Calculated properties

thermal ALD of ruthenium on (0001)-oriented ruthenium by sequential exposure to Ru(dmpd)2 and O2 (doses: 10 Pa for 2 s then 100 Pa for 10 s, with 5 s purges, dmpd: 2,4-dimethylpentadienyl) was studied in a mean-field microkinetic model on r2SCAN+rVV10//rev-vdW-DF2 (worse than guessing on published processes) (remark: this model missed its lab check; the model has no sink for the precursor's carbon, so any that stays limits growth; self-limited growth), where its net Ru gain per ALD cycle at a substrate temperature of 400 °C equals 1.4 atoms/nm².

RuSi thermal ALD (RuH2(PF3)4/purge/SiH2Cl2/purge) on RuSi(110) (CsCl-type, Ru/Si-terminated) (doses: 10 Pa for 2 s then 100 Pa for 10 s, with 5 s purges) was studied in a mean-field microkinetic model on optB88-vdW//rev-vdW-DF2 (worse than guessing on published processes) (remark: this model missed its lab check; growth from the precursor alone may be false; some by-products' volatility is assumed; self-limited growth, off the film's composition; growth that counts as self-limited may still rise with the dose), where its net Ru gain per ALD cycle at a substrate temperature of 300 °C equals 5.0 atoms/nm² and its net Si gain per ALD cycle at a substrate temperature of 300 °C equals 7.5 atoms/nm².